{"compound": "TiMoSe4", "space_group": "Cmm2", "system": "constrained to the WMoSe4 lattice", "method": "rev-vdW-DF2", "density of states N(E) averaged over approximately EF ± 0.2 eV [states/eV per atom]": 0.630}
{"compound": "Y4H11F", "space_group": "Cm", "method": "r2SCAN", "ΔHf [eV atom⁻¹]": -1.01}
{"compound": "Fe3CoPtNi7", "space_group": "Pmm2", "method": "PBEsol+DMFT", "largest screened d-shell local moment in the paramagnetic phase [μB]": 2.598, "largest instantaneous d-shell moment m_inst [μB]": 2.799}
{"compound": "Ni3GeSe2", "space_group": "P6_3/mmc", "method": "BEEF-vdW", "ΔHf [eV atom⁻¹]": -0.20}
{"compound": "ordered Cd0.75Hg0.25Se", "space_group": "Pmm2", "method": "mTASK", "electron effective mass [m_e]": 0.12}
{"compound": "Lu6Se5", "space_group": "C2/m", "system": "+1.6% biaxial strain in the (001) plane", "method": "r2SCAN", "density of states N(E) averaged over approximately EF ± 0.4 eV [states/eV per atom]": 0.537, "elastic strain energy [meV per atom]": 4.128, "average in-plane stress (σxx + σyy)/2 (tensile > 0) [GPa]": 1.819}
{"compound": "MnAlSi", "space_group": "P4/nmm", "method": "PBEsol", "density of states N(E) averaged over approximately EF ± 0.2 eV [states/eV per atom]": 0.532, "spin polarization around the Fermi energy [%]": -56.57, "Voigt–Reuss–Hill shear modulus [GPa]": 70.50, "VRH-averaged elastic modulus E [GPa]": 183.1, "single-crystal elastic constant C11 [GPa]": 221.0, "single-crystal elastic constant C12 [GPa]": 123.5}
{"compound": "BaYPt4", "space_group": "F-43m", "method": "PBEsol", "density of states N(E) averaged over approximately EF ± 0.2 eV [states/eV per atom]": 0.706}
{"compound": "TiMnTe8", "space_group": "P422", "method": "HSE06", "remark": "doubtful", "spin polarization around the Fermi energy [%]": 39.06}
{"compound": "Bi3AlO", "space_group": "Pm-3m", "method": "r2SCAN", "density of states N(E) averaged over approximately EF ± 0.2 eV [states/eV per atom]": 0.612}
{"compound": "LiCl", "space_group": "P63mc", "method": "r2SCAN", "remark": "doubtful: it includes the strain energy of another functional's geometry", "total energy with respect to the NaCl-type structure [meV per atom]": 3.77}
{"compound": "FeSi-type chromium monosilicide", "system": "(111)-plane biaxial strain: +3%, cell clamped out of plane", "method": "r2SCAN", "mean nearest-neighbour distance [Å]": 2.322, "shortest Cr–neighbor distance in the first coordination shell [Å]": 2.297, "maximum first-shell Cr–neighbour separation r_max [Å]": 2.916}